Simulation summary

the reaction NH3* → NH2* + H* on Ir(111) precovered with 2.5 Me-amd per nm², 1.61 nm² cell, Me-amd: N,N'-dimethylacetamidinate; rev-vdW-DF2 (remark: not checked against measurements); ΔE_rxn (species adsorbed separately): 0.17 eV